Simulation summary

1. clean Ge(001)-2x1, reaction SbCl3(g) → SbCl2* + Cl* (dissociative adsorption; the two halves go to opposite ends of two neighbouring dimers) at whichever two nearby dimer atoms give the lowest path (bare Ge and bare Ge), 2.56 nm² cell: r2SCAN+rVV10 (remark: not checked against measurements) reaction energy ΔE, separated reactants → product, at the most favorable site found -2.37 eV
2. HCOO adsorbed on Mo(110) precovered with 2.9 (CH3)3CN per nm², 1.75 nm² cell: optB88-vdW//rev-vdW-DF2 (remark: the same calculation in rev-vdW-DF2 missed its lab check on clean surfaces) formation energy relative to H2O(g), CH4(g) and H2(g) -0.12 eV
3. wurtzite zinc oxide in P63mc, vacancy–Ag defect pair (VO–AgZn), net spin 1 μB at charge 0 and 0 μB at charge -1: HISS (remark: one charge is never the lowest (negative U)) mass-weighted displacement ΔQ between charge states 0 and -1 3.90 amu^½ Å, maximum atomic displacement between charge states 0 and -1 0.28 Å
4. argutite (germanium dioxide), Si–Ga defect pair (SiGe–GaGe), charge 0, spin 1/2, about Cs symmetry, nucleus: Ge with 6 O at 1.88 to 1.93 Å, 4.29 Å from the atom with the most spin: DFT-HSE06 (remark: the isotropic part lacks core polarization) isotropic component of the germanium-73 hyperfine tensor 0.99 MHz, anisotropic ⁷³Ge hyperfine coupling constant b (A∥ = a + 2b) 0.01 MHz